compound  system  method  remark  result
gas-phase protonolysis TS for Si(CH3)3(OCH3) + CH3OH → Si(CH3)2(OCH3)2 + CH4  along the singlet reaction coordinate  ωB97X-D3(BJ)  -  absolute value of the imaginary frequency 856 1/cm; overall charge on the first reactant's atoms by Hirshfeld (stockholder) partitioning -0.14 e
TS of the ligand exchange AlH(CH3)Cl(g) + SiH4(g) → AlH2Cl(g) + SiH3CH3(g)  along the singlet reaction coordinate  ωB97X-D3(BJ)  -  absolute value of the imaginary frequency 399 1/cm; bond length d_Al–Si of the additional bond between the two reacting species 2.59 Å; Mayer bond order of the additional Al–Si bond between the two reactants 0.34; overall charge on the first reactant's atoms by Hirshfeld (stockholder) partitioning -0.01 e
transition state of the gas-phase ligand exchange Sc(Me-amd)3 + BH3 → ScH(Me-amd)2 + BH2N(C(CH3)(NCH3))(CH3)  singlet path, step 2 of 2; Me-amd: N,N'-dimethylacetamidinate  ωB97X-D3(BJ)  -  absolute value of the imaginary frequency 114 1/cm; overall charge on the first reactant's atoms by Hirshfeld (stockholder) partitioning 0.25 e
transition state of the gas-phase silylation Rh(acac)(cod) + SiHCl3 → Rh(SiCl3)(cod) + Hacac  singlet path, step 1 of 2; Hacac: acetylacetone (enol), acac: acetylacetonate, cod: 1,5-cyclooctadiene  ωB97X-D3(BJ)  -  absolute value of the imaginary frequency 98 1/cm; bond length d_Rh–H of the additional bond between the two reacting species 1.87 Å; Mayer bond order of the additional Rh–H bond between the two reactants 0.22; overall charge on the first reactant's atoms by Hirshfeld (stockholder) partitioning 0.03 e
the transition state of the gas-phase addition RuOF4 + N2H4 → Ru(NH2NH)(OH)F4  singlet path  ωB97X-D3(BJ)  spin-contaminated  absolute value of the imaginary frequency 175 1/cm; overall charge on the first reactant's atoms by Hirshfeld (stockholder) partitioning -0.37 e; absolute net spin population of the first-reactant fragment 0.91
the transition state of the gas-phase protolysis SiCl2(OH)2 + H2O → SiCl(OH)3 + HCl  singlet path  ωB97X-D3(BJ)  -  absolute value of the imaginary frequency 153 1/cm; overall charge on the first reactant's atoms by Hirshfeld (stockholder) partitioning -0.29 e
TS of the ligand exchange TaBr5(g) + GeH4(g) → TaHBr4(g) + GeH3Br(g)  along the singlet reaction coordinate  ωB97X-D3(BJ)  -  absolute value of the imaginary frequency 236 1/cm; bond length d_Ta–Ge of the additional bond between the two reacting species 3.33 Å; Mayer bond order of the additional Ta–Ge bond between the two reactants 0.16; overall charge on the first reactant's atoms by Hirshfeld (stockholder) partitioning -0.08 e
transition state of the gas-phase silylation Cu(dmap)2 + SiHCl3 → Cu(SiCl3)(dmap) + Hdmap  doublet path, step 2 of 2; Hdmap: 1-dimethylamino-2-propanol, dmap: 1-dimethylamino-2-propoxide  ωB97X-D3(BJ)  -  absolute value of the imaginary frequency 52 1/cm; overall charge on the first reactant's atoms by Hirshfeld (stockholder) partitioning 0.45 e; net spin population on the first reactant fragment 1.00